Computed values

In3AsSe6 (P-1), neutral In vacancy, In-rich by DFT-r2SCAN => energy of formation 2.59 eV
KCu₃Te₂ (C2/m, #12) by r²SCAN+rVV10 => theoretical E_gap 0.58 eV
Si2Te3 (P-31m), (10-12) surface by r²SCAN+rVV10 => work function 4.44 eV
Ge5Te6 (C2/m) by r²SCAN+rVV10 => formation energy from the elements -0.01 eV atom⁻¹